Calculated properties

Within rev-vdW-DF2, the dissociation of adsorbed O3 into adsorbed O2 and O on Ru(10-11) (remark: this method missed its lab check; it probably has a faster way to split; no saddle, as the path falls straight to the products; a reactant or product has no intact minimum) is found to have a peak energy of the proposed reaction pathway with respect to the gaseous reactant of -4.23 eV.
the dissociation of adsorbed SiI4 into adsorbed SiI3 and I on Mo(321) was studied in r2SCAN+rVV10//rev-vdW-DF2 (remark: the same calculation in rev-vdW-DF2 missed its lab check; it probably has a faster way to split; no saddle, as the path falls straight to the products; a reactant or product has no intact minimum; further bonds break past the saddle), where its peak energy of the proposed reaction pathway with respect to the gaseous reactant equals -5.72 eV.
Within rev-vdW-DF2, the surface reaction HCl(ads) → Cl(ads) + H(ads) on Rh(211) (remark: this method missed its lab check; no saddle, as the path falls straight to the products; a reactant or product has no intact minimum) is found to have a peak energy of the proposed reaction pathway with respect to the gaseous reactant of -0.46 eV.